Computed values

crystal  space group  system  functional  remark  result
OH-terminated amorphous Ta₂O₅ (4.7 OH nm⁻²)  -  reaction Ru(tmm)(CO)3 → Ru(tmm)(CO)2* + CO (Ru(tmm)(CO)3 = tricarbonyl(trimethylenemethane)ruthenium) at a full inhibitor layer of (dimethylamino)trimethylsilane (bound by SiMe3(NMe2) + H* → SiC3H9* + C2H7N; 3.9 per nm²), less one molecule per cell,, surface cell area 1.27 nm²  HSE06-D3(BJ)//r2SCAN+rVV10  not checked against measurements; one patch of a glass that a learned potential made; the slab has a lower form  energy of the transition state with respect to the separated reactants 1.63 eV; surface reaction barrier starting from the adsorbed state 2.17 eV; TS energy on the inhibited surface relative to that on the uninhibited surface, each at its best site 0.98 eV; reaction energy from the separated reactants to the adsorbed products 1.40 eV; E(separated products) − E(separated reactants) 1.41 eV
ScAl7N8  Cm  Ti on Al's site, an ordered alloy, on the 2a site with 4 N neighbours at a mean 1.91 Å  DFT-r2SCAN  -  net atomic charge of Ti from Bader analysis, defect charge state +1 2.06 e; net atomic charge of Ti from Bader analysis, defect charge state 0 1.79 e; net atomic charge of Ti from Bader analysis, defect charge state -1 1.49 e
Sc-doped, O-deficient Pca2_1 Hf₀.₅Zr₀.₅O₂ with Sc on 6.25% of cation sites and O vacancies on 1.56% (charge-compensating) plus 1.56% (uncompensated) of the O sites  -  0 GPa, one Hf₁₅Zr₁₅Sc₂O₆₂ quasirandom supercell, lowest of the unconstrained ferroelectric switching paths found, 32 formula units  r2SCAN+rVV10  -  volume per cation at the transition state 33.38 Å³; computed bandgap energy (at the transition state) 1.5 eV
first transition state in the aqueous cleavage of the Si-O bond of Si(OSiH3)(OH)2-OSiH3 (a cluster model of SiO2) by F⁻ with NH4⁺  -  3 further explicit waters, etchant at 1 mol/L, its parts already together, associative path; at this point: Si-F forms  ωB97M-V/SMD//B3LYP-D4  -  Wiberg bond index of the Si–O bond to the leaving group 0.63; IAO charge on the central Si atom 1.89 e; IAO atomic charge on the departing O atom -1.03 e; WBI(Si–F, forming) 0.24
zinc blende SiGe  -  vacancy-vacancy pair (V_Ge–V_Si), an ordered alloy, charge -1, spin 1/2, about C1 symmetry, nucleus: Si with 3 Ge at 2.40 to 2.51 Å, 5.75 Å from the atom with the most spin  r2SCAN on HSE06 geometries  the ground state is unsure; sensitive to the k-mesh; rough, as it's sensitive to the k-mesh; the isotropic part lacks core polarization  isotropic HFCC of ²⁹Si 55.3 MHz; silicon-29 dipolar hyperfine coupling constant (A∥ − A_iso)/2 4.26 MHz
the gas-phase dissociative ionization e⁻ + MoCl(PMe3) → Mo(PMe3)⁺ + Cl + 2 e⁻  -  -  ωB97M-V//ωB97X-D3(BJ)  not checked against measurements  thermochemical onset at 0 K 9.92 eV
the gas-phase abstraction Ga(CH3)3 + Cl → Ga(CH2)(CH3)2 + HCl  -  -  ωB97M-V//ωB97X-D3(BJ)  -  enthalpy of reaction at 298 K -16.1 kJ mol⁻¹; molar Gibbs energy change on reaction at 100 °C and a pressure of 1 bar -27.2 kJ mol⁻¹; molar Gibbs energy change on reaction at 200 °C and a pressure of 1 bar -30.8 kJ mol⁻¹; molar Gibbs energy change on reaction at 300 °C and a pressure of 1 bar -34.4 kJ mol⁻¹; molar Gibbs energy change on reaction at 400 °C and a pressure of 1 bar -38.1 kJ mol⁻¹
asymmetric 43.2° grain boundary (5 -8 4)/(-10 -2 1) (Σ35) in CsCl-type NiAl  -  -  DFT-PBEsol  not checked against measurements; may depend on the cell's size  excess energy of the grain boundary per unit area 1.13 J m⁻²
amorphous In-Ga-Zn-O (In:Ga:Zn = 1:3:6)  -  In atom (neighbours O at 2.09, 2.12, 2.16, 2.24 and 2.27 Å; nearest metal Ga at 2.87 Å; 3.78 Å from the defect) at an O vacancy (charge +1; the missing O was bonded to 2 Ga and 1 Zn; nearest metals Ga at 1.7 Å, Ga at 1.7 Å, Zn at 2.0 Å, Zn at 3.1 Å and Zn at 3.5 Å)  DFT-r2SCAN  not checked against measurements; a learned potential made the glass; this method's Ga and In couplings were 30 to 70% too small in two measured radicals; the isotropic part lacks core polarization; this form is never the stable one in HSE06  ¹¹⁵In Fermi contact hyperfine coupling 137 MHz; A_min(¹¹⁵In) (hyperfine principal value of smallest magnitude) 134 MHz; ¹¹⁵In A-tensor principal value (middle by absolute value) 134 MHz; A_max(¹¹⁵In) (hyperfine principal value of largest magnitude) 142 MHz
RuO(EtCp) adsorbed on Ru(10-15)  -  -  rev-vdW-DF2  this method missed its lab check  ΔEf [Ru(s), CH₄(g), H₂O(g), H₂(g) reference] 4.37 eV
CO⁺ + Ni(CO) + 2e⁻ fragmentation channel of gas-phase Ni(CO)₂ under electron impact  -  -  CCSD(T)//ωB97X-D3(BJ)  not checked against measurements  thermochemical onset at 0 K 15.84 eV
amorphous In-Ga-Zn oxide (In:Ga:Zn = 4:2:3)  -  O atom (bonded to 1 In, 1 Ga and 1 Zn; 3.01 Å from the defect) at interstitial H (charge +1; as a hydroxyl; nearest metals Zn at 2.5 Å, Zn at 2.5 Å, In at 2.5 Å, Ga at 2.8 Å and Ga at 2.8 Å)  HSE06 on r2SCAN geometries  such values missed their lab check; a learned potential made the glass  ¹⁷O C_Q 3.27 MHz
Ce-doped antipolar orthorhombic Pbca ZrO₂ with 3.12% of the cation sites occupied by Ce  -  cell and ions relaxed to zero stress, single Zr₃₁CeO₆₄ SQS cell  DFT (LDA)  not checked against measurements  ΔE relative to the polar Pca2_1 phase -11.7 meV per formula unit
β-Si3N4(0001) with 6.0 NH2 and 6.0 NH per nm²  -  reaction N-H* + N-SiH2(NEt2)* → (N)2SiH2* + HNEt2 (later ligand exchange; following N-H* + SiH2(NEt2)2 → N-SiH2(NEt2)* + HNEt2; the grafted Si is bonded to one NH of the surface), 1.50 nm² cell  HSE06-D3(BJ)//r2SCAN+rVV10  not checked against measurements  ΔE_rxn (separated products) 0.63 eV; reaction energy ΔE before by-product desorption, products adsorbed 0.21 eV; desorption energy of the gaseous product 0.42 eV
pair of neutral Na and Hg atoms in vacuum  -  lowest state found, referenced to the free atoms  scalar-relativistic ωB97M-V  not checked against measurements  E_int at R = 1.2 Å 49.95 eV; E_int at R = 1.3 Å 33.32 eV; E_int at R = 1.4 Å 22.57 eV; E_int at R = 1.5 Å 15.50 eV; E_int at R = 1.6 Å 10.79 eV; E_int at R = 1.8 Å 5.373 eV
OH⁻-induced splitting of the Y–O bond in a water-solvated yttrium silicate cluster (Y(OH)₂(H₂O)-OSi(OH)₃)  -  hydrolysis reaction, 3 additional explicit waters, etchant concentration 1 mol/L  PBE0-D3(BJ)/SMD//B3LYP-D4  this method missed its lab check; the metal has fewer neighbors than in many solids, so may react far more easily than its film; the metal may hold too few waters; ωB97M-V's barriers on metals are below measured ones; forms with a further bridge, which can be much lower, were left out  maximum Gibbs energy rise from the reactants or any minimum to a later transition state at 25 °C 24.5 kJ mol⁻¹; log10(k_Eyring/s⁻¹) per bond at 25 °C with 1 mol/L etchant 8.5
MIM structure with a monoclinic HfO₂(001) dielectric and TiN(111) electrodes  -  Hf atom (bonded to 6 O at 1.99 to 2.36 Å; 2.7 Å into the monoclinic HfO2(001) from the electrode's outer plane) in a stack  LAK ΔSCF on r2SCAN geometries  atoms' shifts narrowly missed their lab check; one small model of the interface; a final state screened by an electron from the metal, up to 1 eV under the poorly screened one; the oxide's binding energies are probably too high  ΔBE (Hf 4f, Fermi-referenced solid minus vacuum-referenced HfF₄ gas) -8.62 eV
gas-phase ion-pair formation e⁻ + BH(OiPr) → BH⁻ + OiPr⁺ (rearranged) + e⁻  -  -  r2SCAN-D4//ωB97X-D3(BJ)  not checked against measurements  thermochemical onset at 0 K 10.64 eV
MoF₃(ads) on β-Mo₂N(001) (Mo/N-term.)  -  -  rev-vdW-DF2  this method missed its lab check  Ead (negative = bound) -4.79 eV; ΔEf (vs. Mo(s), HF(g), H₂(g)) -3.28 eV
low-density amorphous InGaZnO₄ (5.24 g/cm³)  -  O atom (bonded to 1 In and 2 Ga; 2.91 Å from the defect) at interstitial H (charge -1; as a hydroxyl; nearest metals Ga at 2.6 Å, In at 2.7 Å, In at 2.7 Å, In at 2.9 Å and Zn at 3.0 Å)  HSE06 on r2SCAN geometries  such values missed their lab check; a learned potential made the glass; metals trap two of the electrons, and in HSE06 such forms are almost never as stable as charge +1; includes a lasting rearrangement of the glass  ¹⁷O C_Q 5.49 MHz
gas-phase dissociation ZrCl3(OEt)⁺ → ZrCl2(OEt) + Cl⁺  -  -  ωB97M-V//ωB97X-D3(BJ)  not checked against measurements  dissociation energy (T = 0 K) 7.68 eV
an adatom of S on free-standing monolayer 2H-MoS2  -  -  DFT-HSE06  not checked against measurements  binding energy of the free neutral atom to the sheet (positive if bound) 1.67 eV
pair of neutral Hf and Ir atoms in vacuum  -  lowest-lying state found, central collision (b = 0), energy in the centre-of-mass frame  scalar-relativistic ωB97M-V  not checked against measurements  distance of closest approach at 300 eV 0.981 Å; distance of closest approach at 1000 eV 0.759 Å; distance of closest approach at 3000 eV 0.578 Å
the gas-phase oxygen transfer MoO2I2 + CO → MoOI2 + CO2  -  -  ωB97X-D3(BJ)  -  Δ‡S at 298 K and 1 bar (singlet PES, referenced to separated reactants) -150.9 J/(mol K); ZPVE term in the enthalpy barrier for the singlet channel with respect to infinitely separated reactants 5.6 kJ mol⁻¹